DFT results

Calculations on a (1 0 3) slab of thallium nickel telluride (TlNi2Te2) (I4/mmm) with r2SCAN yield an electron work function of 4.38 eV.
With r2SCAN, we obtain for the (10-14) surface of MnNi3Al4 (R-3m) an electron work function of 4.20 eV.
Calculations on a (1 1 2) slab of Co-Pd compound Co4Pd (C2/c) with r2SCAN+rVV10 yield an electron work function of 4.81 eV.
Calculations on the (110) surface of Mn2P (Fm-3m) with r2SCAN yield an electron work function of 4.32 eV.
Calculations on a (1 1 -2) slab of zirconium titanium chromium germanide (ZrTiCr2Ge2) (P21/m) with r2SCAN yield an electron work function of 4.25 eV.
With PBEsol, we obtain for a (1 0 0) slab of tantalum osmium silicide (Ta2OsSi) (P42/n) an electron work function of 4.70 eV.
Calculations on a (1 0 0) slab of vanadium gallium carbide (V8GaC4) (C2/m) with r2SCAN yield an electron work function of 4.09 eV.
Calculations on a (1 1 0) slab of calcium iron arsenide (CaFe8As24) (Pm-3) with r2SCAN yield an electron work function of 4.65 eV.
Calculations on a (12-32) slab of Nb-V-Mn compound Nb2VMn3 (R-3m) with r2SCAN yield an electron work function of 3.79 eV.
With PBEsol, we obtain for a (1 0 1) slab of tantalum platinum arsenide (TaPtAs) (Pnma) an electron work function of 4.66 eV.
With r2SCAN, we obtain for the (113) surface of TmFePt6 (P4/mmm) an electron work function of 4.78 eV.
Calculations on a (1 1 1) slab of AgSbSe (P-1) with r2SCAN+rVV10 yield an electron work function of 4.61 eV.
Calculations on a (10-10) slab of Co-Ga compound Co2Ga3 (P-3m1) with r2SCAN yield an electron work function of 4.35 eV.
Calculations on a (0 0 1) slab of Na-In compound NaIn3 (Pnma) with r2SCAN yield an electron work function of 3.45 eV.
Calculations on a (1 1 2) slab of samarium molybdenum ruthenium silicide (SmMoRuSi2) (I-4m2) with PBEsol yield an electron work function of 4.21 eV.
With r2SCAN, we obtain for the (111) surface of NbMnAs (Pnma) an electron work function of 3.78 eV.
With PBEsol, we obtain for a (0 1 0) slab of cobalt palladium silicide (CoPd5Si3) (Amm2) (NM calculation) an electron work function of 4.85 eV.
With r2SCAN, we obtain for the (10-11) surface of Sc2Au4ZnAl (P-3m1) an electron work function of 3.47 eV.
Calculations on the (01-12) surface of Ta3O (R-3c) with r2SCAN yield an electron work function of 3.97 eV.
Calculations on a (0 0 1) slab of BaB3C2N (C2) with r2SCAN yield an electron work function of 2.08 eV.
Calculations on a (1 1 4) slab of nickel palladium antimonide (Ni2Pd5Sb) (I4/mmm) with r2SCAN yield an electron work function of 4.71 eV.
Calculations on the (111) surface of TaRu3 (Pm-3m) with r2SCAN yield an electron work function of 4.72 eV.
Calculations on a (0 0 1) slab of Hf-Co-Pd-In compound Hf3Co4Pd2In3 (I4/mmm) (a different cut) with r2SCAN yield an electron work function of 3.96 eV.
With r2SCAN, we obtain for the (210) surface of NiGa (P213) (no spin) an electron work function of 4.72 eV.
Calculations on a (1 0 1) slab of vanadium chromium cobalt silicide (VCrCo2Si2) (P21/m) with PBEsol yield an electron work function of 4.53 eV.
Calculations on a (11-22) slab of Nb-Mn-Be compound Nb2Mn3Be (P63/mmc) with r2SCAN yield an electron work function of 4.01 eV.
Calculations on a (01-18) slab of tantalum molybdenum carbide (Ta4Mo2C5) (R-3m) with r2SCAN yield an electron work function of 3.56 eV.
With r2SCAN, we obtain for a (1 1 1) slab of palladium selenide (Pd2Se) (Pnma) an electron work function of 5.13 eV.
Calculations on a (1 0 0) slab of Mn-Rh-Al compound MnRhAl2 (I4/mmm) with PBEsol yield an electron work function of 4.80 eV.
Calculations on the (010) surface of Fe3NbO6 (Cc) with r2SCAN yield an electron work function of 4.48 eV.
With r2SCAN, we obtain for a (1 1 2) slab of iron cobalt phosphide (FeCoP) (Pnma) an electron work function of 4.61 eV.
Calculations on a (3 1 2) slab of W-Mo compound W4Mo (I4/m) with r2SCAN yield an electron work function of 4.24 eV.